First-principles data

r²SCAN molecular dynamics predicts that one impact of a neutral 35 eV Ar atom on pristine Si(100) in the p(2×2) asymmetric-dimer structure (normally incident on a substrate at 0 K, aimed 0.1 Å off the outermost silicon atom, along a line 0.10 Å from top-layer silicon and 1.82 Å from silicon 1.4 Å beneath the top, depths from the outermost substrate atom, negative on the vacuum side) (remark: one trajectory, not a mean) has a kinetic energy of the projectile (at 1 fs) of 34.99 eV, a kinetic energy of the projectile (at 6 fs) of 34.82 eV, a kinetic energy of the projectile (at 11 fs) of 33.91 eV, a kinetic energy of the projectile (at 16.2 fs) of 31.05 eV, a kinetic energy of the projectile (at 22 fs) of 13.99 eV and a kinetic energy of the projectile (at 42 fs) of 0.74 eV.
r²SCAN molecular dynamics predicts that one impact of a neutral 6.8 eV Xe atom on clean Pt(111) (θ$_i$ = 30° from the normal, impact parameters b$_1$ = 1.75 Å and b$_2$ = 1.50 Å (both top-layer Pt), T$_s$ = 0 K, depth = 0 at the topmost host atom, negative above) (remark: one trajectory, not a mean) has a kinetic energy of the projectile (at 113.5 fs) of 3.02 eV, a kinetic energy of the projectile (at 149.5 fs) of 2.56 eV, a kinetic energy of the projectile (at 209.5 fs) of 2.96 eV, a kinetic energy of the projectile (at 269.5 fs) of 3.01 eV, a kinetic energy of the projectile (at 299.5 fs) of 2.98 eV and a kinetic energy of the projectile (at 359.5 fs) of 2.92 eV.